Calculated properties

parallel-oriented AlSe-on-HfSe2 heterobilayer (GaSe-type AlSe), AbC-BccB, sites lettered from the bottom, anions in capitals, strained to a common lattice by optB86b-vdW (remark: not checked against measurements; sensitive to the choice of valence shells) => energy relative to AbC AbbA stacking 16.24 meV per unit cell, vertical distance between the nearest atomic planes of adjacent layers 3.239 Å
bilayer of GaSe-type Ga2SSe (Se-Ga-Ga-S from the bottom) on SnS2 with its upper layer shifted 7/12 of the cell's long diagonal from AbC CaaC stacking, sites lettered from the bottom, anions in capitals, strained to a common lattice, AbC AbbA is at 1/3 by r2SCAN+rVV10 (remark: not checked against measurements) => energy relative to AbC AbbA stacking 6.48 meV per unit cell, vertical distance between the nearest atomic planes of adjacent layers 3.264 Å, change in electrostatic potential from the bottom vacuum to the top vacuum -164.3 mV
bilayer of GaSe-type Ga2SeTe (Se-Ga-Ga-Te from the bottom) on SnSe2 in AbC CaaC stacking, sites lettered from the bottom, anions in capitals, strained to a common lattice by LDA (remark: not checked against measurements; rough, as the gap is nearly or fully closed) => energy relative to AbC AbbA stacking 89.98 meV per unit cell, vertical distance between the nearest atomic planes of adjacent layers 3.754 Å, change in electrostatic potential from the bottom vacuum to the top vacuum 547.4 mV
bilayer of GaSe-type GaInS2 (S-Ga-In-S from the bottom) on SnS2 in AbC BccB stacking, sites lettered from the bottom, anions in capitals, strained to a common lattice by rev-vdW-DF2 (remark: not checked against measurements) => energy relative to AbC AbbA stacking 3.74 meV per unit cell, vertical distance between the nearest atomic planes of adjacent layers 3.035 Å, change in electrostatic potential from the bottom vacuum to the top vacuum -285.1 mV, interlayer shear mode of rigid layers 16.9 cm⁻¹, out-of-plane rigid-layer mode frequency 31.1 cm⁻¹